formula; case; method; remark; result
gas-phase reaction TaBr₅ + HCOOH → Ta(HCOO)Br₄ + HBr; -; PW6B95-D3(BJ)//ωB97X-D3(BJ); the same calculation in ωB97M-V missed its lab check on transition metals' reaction enthalpies; reaction enthalpy at 298 K -16.4 kJ/mol
gas-phase reaction NiHBr → Ni + HBr; -; ωB97M-V//PBE0-D3(BJ); "not checked against measurements; a ground state's spin is unsure; the program warned about an electronic state"; "reaction enthalpy at 298 K 182.2 kJ/mol; Gibbs energy of reaction at 298 K and 1 bar 154 kJ/mol; Gibbs energy of reaction at 500 K and 1 bar 134 kJ/mol; Gibbs energy of reaction at 700 K and 1 bar 115 kJ/mol"
gas-phase reaction NiCp(NO) → Ni(NO) + Cp; -; r2SCAN+rVV10//PBE0-D3(BJ); not checked against measurements; reaction enthalpy at 298 K 452.9 kJ/mol
gas-phase reaction Si(CH3)3(NHSi(CH3)3) + Si(OH)(NH2)3 → Si(CH3)3(OSi(NH2)3) + Si(CH3)3(NH2); "second reactant: a molecular model of a silanol on nitride; surface modeled: silicon nitride"; PBE0-D3(BJ)//ωB97X-D3(BJ); not checked against measurements; reaction enthalpy at 298 K -51.0 kJ/mol
the gas-phase reaction Mo(MeCp)(CO)2(NO) + C6H5OH → Mo(OC6H5)(CO)2(NO) + MeCpH; "second reactant: a molecular model of a phenolic hydroxyl; surface modeled: an oxidised carbon mask, or a resist; MeCpH: 1-methylcyclopentadiene"; r2SCAN-D4//ωB97X-D3(BJ); "not checked against measurements; the new group bends back onto the metal, which a surface may not allow"; reaction enthalpy at 298 K 126.7 kJ/mol
oxidative addition Co(CO)₃(g) + N₂H₄(g) → Co(NH₂)₂(CO)₃(g); -; CCSD(T)//ωB97X-D3(BJ); "the same calculation in ωB97M-V missed its lab check on transition metals' reaction enthalpies; a large T1 diagnostic"; reaction enthalpy at 298 K -104.3 kJ/mol
gas-phase reaction SnCl3(NiPr2) → SnCl3(NHiPr) + propene; -; CCSD(T)//PBE0-D3(BJ); not checked against measurements; reaction enthalpy at 298 K 66.6 kJ/mol
gas-phase reaction Sn(hfac)2 + H2O → Sn(OH)(hfac) + Hhfac; hfac: hexafluoroacetylacetonato; ωB97M(2)//PBE0-D3(BJ); not checked against measurements; reaction enthalpy at 298 K 62.7 kJ/mol
gas-phase reaction BCl3 → BCl2 + Cl; -; PBE0-D3(BJ); not checked against measurements; "reaction enthalpy at 298 K 488.6 kJ/mol; reaction entropy at 298 K and 1 bar 146 J/(mol K)"
the gas-phase reaction Al(N(CH3)2)Br2 → AlBr2 + N(CH3)2; -; optB88-vdW//PBE0-D3(BJ); not checked against measurements; reaction enthalpy at 298 K 354.5 kJ/mol
gas-phase abstraction pathway from NbBr₅ + SiCl₃ to NbBr₄ + SiBrCl₃; -; CCSD(T)//ωB97X-D3(BJ); the same calculation in ωB97M-V missed its lab check on transition metals' reaction enthalpies; reaction enthalpy at 298 K -177.9 kJ/mol
gas-phase reaction InH2(SMe) → InH + MeSH; -; ωB97M-V//PBE0-D3(BJ) in PySCF; not checked against measurements; reaction enthalpy at 298 K 87.2 kJ/mol
gas-phase reaction AlH2(OH) → AlH + H2O; -; ωB97M-V//PBE0-D3(BJ); not checked against measurements; "reaction enthalpy at 298 K 248.4 kJ/mol; Gibbs energy of reaction at 298 K and 1 bar 211 kJ/mol; Gibbs energy of reaction at 500 K and 1 bar 187 kJ/mol; Gibbs energy of reaction at 700 K and 1 bar 162 kJ/mol"
gas-phase reaction GeMe3(OtBu) → GeMe3(OH) + Me2C=CH2; -; ωB97M(2)//PBE0-D3(BJ); not checked against measurements; reaction enthalpy at 298 K 59.2 kJ/mol
the gas-phase reaction HfCpCl3 → HfCl3 + Cp; -; rev-vdW-DF2//PBE0-D3(BJ); not checked against measurements; reaction enthalpy at 298 K 412.6 kJ/mol
gas-phase reaction HN(CH3)2 + Si(OH)(OSiH3)3 → H2O + Si(OSiH3)3(N(CH3)2); "second reactant: a molecular model of a lone silanol; surface modeled: silica"; PBE0-D3(BJ)//ωB97X-D3(BJ); not checked against measurements; reaction enthalpy at 298 K 35.5 kJ/mol
gas-phase reaction Al(C2H5)2(CH3O) → AlH(C2H5)(CH3O) + C2H4; -; RPBE//PBE0-D3(BJ); the same calculation in ωB97M-V missed its lab check; reaction enthalpy at 298 K 96.7 kJ/mol
the gas-phase reaction Ru(iPr-amd)2(CO)2 + NH3 → Ru(NH2)(iPr-amd)(CO)2 + HiPr-amd; iPr-amd: N,N'-diisopropylacetamidinato; PBE0-D3(BJ); not checked against measurements; "reaction enthalpy at 298 K 127.4 kJ/mol; reaction entropy at 298 K and 1 bar 80 J/(mol K)"
the gas-phase protolysis Si(CH3)3(N(CH3)2) + HCl → SiCl(CH3)2(N(CH3)2) + CH4; -; PW6B95-D3(BJ)//ωB97X-D3(BJ); -; reaction enthalpy at 298 K -126.8 kJ/mol
the gas-phase reaction AlH2(iPr-amd) → AlH2 + iPr-amd; iPr-amd: N,N'-diisopropylacetamidinate; PBE0-D3(BJ); not checked against measurements; "reaction enthalpy at 298 K 492.5 kJ/mol; reaction entropy at 298 K and 1 bar 181 J/(mol K)"
gas-phase reaction Ti(NMe2)4 + SiH4 → TiH(NMe2)3 + SiH3(NMe2); -; PBE0-D3(BJ); not checked against measurements; "reaction enthalpy at 298 K 56.3 kJ/mol; reaction entropy at 298 K and 1 bar 28 J/(mol K)"
gas-phase reaction Al(CH3O)(CH3)2 → Al(CH3O) + C2H6; -; RPBE//PBE0-D3(BJ); not checked against measurements; reaction enthalpy at 298 K 84.7 kJ/mol
gas-phase reaction Rh(C2H4)2(acac) → Rh(C2H4)2 + acac; acac: acetylacetonate; PBE0-D3(BJ); not checked against measurements; "reaction enthalpy at 298 K 351.1 kJ/mol; reaction entropy at 298 K and 1 bar 225 J/(mol K)"
the gas-phase reaction cyclo[CH2CH2CH2CH2CH2CH2] → cyclo[CH2CH2CH2CH2CHCH] + H2; -; r2SCAN-D4//PBE0-D3(BJ); not checked against measurements; reaction enthalpy at 298 K 121.6 kJ/mol
the gas-phase oxidative addition Ir(MeCp) + NH3 → IrH(MeCp)(NH2); -; PW6B95-D3(BJ)//ωB97X-D3(BJ); "the same calculation in ωB97M-V missed its lab check on transition metals' reaction enthalpies; strong spin-orbit coupling is left out"; reaction enthalpy at 298 K -293.2 kJ/mol
gas-phase reaction Rh(thd)(CO)2 + H2 → RhH(CO)2 + Hthd; thd: 2,2,6,6-tetramethyl-3,5-heptanedionato; PBE0-D3(BJ); not checked against measurements; "reaction enthalpy at 298 K 137.9 kJ/mol; reaction entropy at 298 K and 1 bar 93 J/(mol K)"
gas-phase reaction TiCl3(NEt2) → TiHCl3 + EtN=CHMe; -; PBE0-D3(BJ); not checked against measurements; "reaction enthalpy at 298 K 227.3 kJ/mol; reaction entropy at 298 K and 1 bar 178 J/(mol K)"
gas-phase reaction SiCl2(CH3)2 → SiCl(CH2)(CH3) + HCl; -; CCSD(T)//PBE0-D3(BJ); not checked against measurements; reaction enthalpy at 298 K 326.5 kJ/mol
gas-phase reaction AlH2Cp → AlH2 + Cp; -; PBE0-D3(BJ); not checked against measurements; "reaction enthalpy at 298 K 331.8 kJ/mol; reaction entropy at 298 K and 1 bar 170 J/(mol K)"
gas-phase reaction V(OEt)4 → V(OH)(OEt)3 + C2H4; -; r2SCAN-D4//PBE0-D3(BJ); not checked against measurements; reaction enthalpy at 298 K 73.5 kJ/mol
gas-phase reaction Al(CH3CH(CH3)O)(CH3)2 + SiH3OH → Al(CH3CH(CH3)O)(OSiH3)(CH3) + CH4; "second reactant: a molecular model of a lone silanol, in its smallest model; surface modeled: silica"; r2SCAN-D4//ωB97X-D3(BJ); not checked against measurements; reaction enthalpy at 298 K -170.6 kJ/mol
gas-phase abstraction MoO2(acac)2 + H → MoO2(CH3C(O)CHC(CH2)O)(acac) + H2; acac: acetylacetonate; PBE0-D3(BJ)//ωB97X-D3(BJ); the same calculation in ωB97M-V missed its lab check on transition metals' reaction enthalpies; reaction enthalpy at 298 K -41.6 kJ/mol